In4AlGa5As8Bi2 [C2], +1.5% shear deformation between [010] and [100]; optPBE-vdW; energy relative to the unstrained cell 0.665 meV/atom; shear stress 0.499 GPa
CoAlF6 [R-3], using the IrAlF6 cell parameters; HSE06; largest spin moment on one atom 3.357 μB
Sc3CoPt2 [P4/mmm], P = 12 GPa; LDA; density of states within about 0.2 eV of the Fermi level 0.651 states/eV per atom
PbMg2Cl6 [P-31m]; r2SCAN; volume 25.1 Å³/atom